Q: What does r2SCAN give for eta-manganese(II) nitride?
A: The energy of formation is -0.58 eV/atom.
In the lab, Mn3N2 (I4/mmm) shows a formation enthalpy of -191.6 kJ/mol (η, 298 K).

Q: What does r²SCAN+rVV10 give for Na2Ba3HgPo2Te2 (R-3m, #166)?
A: The energy of formation is -1.47 eV/atom.